DFT results

compound, space group, method, result
Mo2O12P3, P-1, r2SCAN+U, NN P–O separation 1.50 Å; NN Mo–O separation 1.88 Å
Ca2LaInO, P4/mmm, DFT (r2SCAN), average Bader volume of Ca 15.2 Å^3; average Bader volume of La 25.4 Å^3; average Bader volume of In 50.2 Å^3; average Bader volume of O 15.4 Å^3
AlNb2Ta3, Cmmm, DFT (r2SCAN), N(EF) including spin-orbit coupling 0.86 per eV per atom; cohesive energy including spin-orbit coupling 6.59 eV per atom
Ba2AgN, R3m, r2SCAN+rVV10, bulk modulus 35 GPa
CoFe2Ga2IrTi2, P-4m2, DFT (r2SCAN), N(EF) including spin-orbit coupling 0.06 per eV per atom
As2Ge2Sr, R-3m, r2SCAN+rVV10, Im ε_inter at ħω = 0.5 eV 2.7; Im ε_inter at ħω = 0.75 eV 5.9; Im ε_inter at ħω = 1 eV 10; Im ε_inter at ħω = 1.25 eV 13; Im ε_inter at ħω = 1.5 eV 13; Im ε_inter at ħω = 2 eV 15
Cl6MgSrTl2, R-3, r2SCAN+rVV10, volume 28.1 Å³ per atom
Mn(C3H6O)2(SCN)2, P-1, r2SCAN+rVV10, average Bader volume of N 18.3 Å^3; average Bader volume of H 6.4 Å^3; average Bader volume of Mn 10.6 Å^3; average Bader volume of C 9.6 Å^3; average Bader volume of O 16.3 Å^3; average Bader volume of S 30.5 Å^3
MgPtZn3, Cmcm, DFT (r2SCAN), unscreened Drude plasma energy 6.09 eV; lowest unscreened intraband plasma energy over electric-field directions 5.72 eV; energy of the lowest plasmon mode 11.96 eV; negative of the ratio of the real to the imaginary part of the permittivity at 633 nm 0.87; percentage of solar radiation absorbed by an opaque slab 27 %; visible light transmission (VLT) through a 10 nm film 25 %
Cl6MgRb2Sn, Fm-3m, r2SCAN+rVV10 shifted to the HSE06 gap, long-wavelength refractive index 1.81; high-frequency dielectric constant 3.27; index of refraction n for 589 nm light 1.86; V-number 21; threshold energy for direct absorption of 1 per micrometer 4.22 eV; calculated absorption threshold measured from the band-gap energy 0.36 eV
Ag2S3, Fdd2, r2SCAN+rVV10 shifted to the HSE06 gap, long-wavelength refractive index 2.59; high-frequency dielectric constant 6.71; index of refraction n for 589 nm light 2.88; zero-frequency electronic birefringence Δn(0) 0.401; birefringence at a wavelength of 589 nm 0.525; threshold energy for direct absorption of 1 per micrometer 1.78 eV
K3CdCl5, I4/mcm, r2SCAN+rVV10, density of states effective mass for electrons 0.56 mₑ; effective density of states at the conduction band edge at 300 K 1e+19 cm⁻³; E_CB2 − E_CB1 1.13 eV; valence-band hole effective mass 7.2 mₑ; valence-band density-of-states effective mass 5.2 mₑ; effective DOS Nv (T = 300 K) 3e+20 cm⁻³